DFT results

GGA-PBEsol run on 1.4 µm thick AlSb layer with a doping concentration of 3 × 10¹⁶ cm⁻³ finished: excess energy over the binary phases = 0.0 meV/atom
GGA-PBEsol run on GaInSb2 (ε = −2%) finished: excess energy over the binary phases = 15.6 meV/atom
GGA-PBEsol run on GaSb (ε = +1.2%) finished: excess energy over the binary phases = 0.0 meV/atom
GGA-PBEsol run on 2H-AlN with a thickness of 10 µm and a doping density of 5 × 10¹⁶ cm⁻³ finished: excess energy over the binary phases = 0.0 meV/atom
GGA-PBEsol run on system AlGaIn2Sb4 finished: excess energy over the binary phases = 12.2 meV/atom
GGA-PBEsol run on GaIn3As4 (ε = −1%) finished: excess energy over the binary phases = 13.2 meV/atom
GGA-PBEsol run on 1.1 µm, 1×10¹⁵ cm⁻³ doped Al3InAs4 layer finished: excess energy over the binary phases = 8.6 meV/atom
GGA-PBEsol run on Ga2In2As3Sb (ε = −1%) finished: excess energy over the binary phases = 48.9 meV/atom
GGA-PBEsol run on 20-µm-thick layer of hexagonal (2H) carbon with a dopant density of 2.8 × 10^16 cm^-3 finished: excess energy over the binary phases = 22.8 meV/atom
GGA-PBEsol run on 20-µm-thick zinc-blende AlN drift layer with a doping concentration of 5×10¹⁵ cm⁻³ finished: excess energy over the binary phases = 22.7 meV/atom
GGA-PBEsol run on 0.65 µm, 1×10¹⁵ cm⁻³ doped Al2Ga2As3Sb layer finished: excess energy over the binary phases = 46.5 meV/atom
GGA-PBEsol run on 20-µm-thick zinc-blende Ga3InN4 drift layer with a doping concentration of 2×10¹⁵ cm⁻³ finished: excess energy over the binary phases = 49.4 meV/atom
GGA-PBEsol run on AlIn3Sb4 at −2% strain finished: excess energy over the binary phases = 4.7 meV/atom
GGA-PBEsol run on Ga3InAs3P (ε = +2%) finished: excess energy over the binary phases = 28.9 meV/atom
GGA-PBEsol run on 1.15 µm of AlAs, doped to 1e15 cm⁻³ finished: excess energy over the binary phases = 0.0 meV/atom
GGA-PBEsol run on 1.6 µm, 1×10¹⁵ cm⁻³ doped Al2Ga2As3P layer finished: excess energy over the binary phases = 16.0 meV/atom